Computed values

Crystal & System & Theory & Remark & Isotropic HFCC of ²⁹Si [MHz] & ²⁹Si anisotropic hyperfine parameter b (with A∥ = a + 2b) [MHz] \\
\hline
α-quartz SiO$_2$ & Au replacing Si, charge +1, spin 1, about C1 symmetry, nucleus: Si with 4 O at 1.60 to 1.67 Å, 3.2 Å from the atom with the most spin, mean of 2 alike & r2SCAN on HSE06 geometries & the isotropic part lacks core polarization & 7.17 & -0.21 \\